DFT results

- 3R-MoS2 (R3m), Pd on Mo's site: r²SCAN+rVV10 Bader charge of the Pd atom (defect charge -1) 0.36 e
- HfSiO4 (I41/amd), interstitial Pd: DFT (r2SCAN) Bader charge of the Pd atom (defect charge +4) 1.39 e, Bader charge of the Pd atom (defect charge +3) 1.14 e, Bader charge of the Pd atom (defect charge +1) 0.44 e, Bader charge of the Pd atom (defect charge 0) -0.06 e, Bader charge of the Pd atom (defect charge -2) -0.80 e, Bader charge of the Pd atom (defect charge -4) -1.17 e